At the r2SCAN meta-GGA level, RbK2CuF8 in P2/m shows a net magnetic moment μ of 0.0 μ_B/atom.
At the r2SCAN meta-GGA level, Ti3Co4Ga in R-3m shows a reflectivity (450 nm) of 55 %, a reflectivity (550 nm) of 55 %, a reflectivity (633 nm) of 55 % and a reflectivity (650 nm) of 55 %.
At the r2SCAN+rVV10 level, C7H9Cl3GaN in P-1 shows a ⟨V_Bader⟩(N) of 12.9 Å^3, a ⟨V_Bader⟩(H) of 6.5 Å^3, a ⟨V_Bader⟩(Ga) of 10.6 Å^3, a ⟨V_Bader⟩(C) of 10.0 Å^3 and a ⟨V_Bader⟩(Cl) of 34.6 Å^3.
According to r2SCAN+U, CeFe2GeO6 in C2/m has a ⟨V_Bader⟩(Ce) of 15.2 Å^3, a ⟨V_Bader⟩(Fe) of 11.0 Å^3, a ⟨V_Bader⟩(Ge) of 6.2 Å^3 and a ⟨V_Bader⟩(O) of 12.2 Å^3.
According to r2SCAN+rVV10, BaZnAs2 in Cmcm has an atomic volume of 24 Å3/atom.
At the r2SCAN meta-GGA level, Ca2Cu3AuGa4 in P-4m2 shows a bare conduction-electron plasma energy E_p of 5.91 eV, a lowest principal unscreened plasma frequency of 4.44 eV, a lowest-energy plasmon of 12.43 eV, a quasi-static Q_LSPR (−ε_1/ε_2) at 633 nm of 1.2, a solar energy absorption of an opaque layer of 25 % and a luminous transmittance of a 10 nm thick film of 32 %.
According to r2SCAN+rVV10 shifted to the HSE06 gap, Rb3La2UTe6 in C2/m has a theoretical absorption onset energy minus bandgap of 0.04 eV, a direct absorption onset at α = 10 μm⁻¹ of 3.45 eV, an absorption coefficient at 589 nm from direct transitions of 2.8 per μm and an ideal solar cell efficiency η (thickness L = 0.5 μm, direct absorption) of 27.7 %.
At the r2SCAN+rVV10 level, Sr8Sb5I in I-4 shows a hole effective mass in the ab plane of 0.57 m0 and a hole effective mass along c of 0.82 m0.
At the r2SCAN meta-GGA level, CaZn2IrO6 in C2/c shows a band gap pressure coefficient of -10.8 meV/GPa, a theoretical V(dE_g/dV) of 1.45 eV, a theoretical a_V (lowest direct gap) of 0.70 eV, a d ln μ/d ln V of the magnetic moment μ of 0.35 and an inverse volume compressibility of 135 GPa.
At the r2SCAN+rVV10 level, Na2BaPbBr6 in R3 shows an atomic volume of 34 Å3/atom.
According to r2SCAN meta-GGA, La2Ni4CuSb3 in P-4m2 has a σ_abs/V for a small spherical nanoparticle in water at λ = 400–700 nm of 19 μm²/μm³ and a σ_abs/V for a small spherical nanoparticle in water at λ = 700–1350 nm of 7.2 μm²/μm³.
At the r2SCAN meta-GGA level, spinel magnesium indium oxide shows a formation energy per atom of -2.1 eV per atom.
At the r2SCAN+rVV10 level, NiGa2Te4 in P1 shows a ρ × λ (worst axis) of 799 ×10⁻¹⁶ Ω m².
According to r2SCAN+rVV10, Ca2LaCu2Ge2 in R-3m has an average interband contribution to Im(ε) in the 800–2500 nm range of 24.
According to r2SCAN meta-GGA, Y6AuP2Se3 in C2/m has a band center ε_4p − E_F of occupied Se states of -4.59 eV.
At the r2SCAN+rVV10 level, C3H7O5P in P21/c shows a conduction-band density-of-states effective mass of 11 m0, an effective DOS N_c (T = 300 K) of 8.6e+20 per cm³, a CB1–CB2 separation of 0.00 eV, an effective hole mass of 9.6 m0, a hole DOS mass m_dh of 5.2 m0 and a valence band effective density of states N_v at 300 K of 3e+20 per cm³.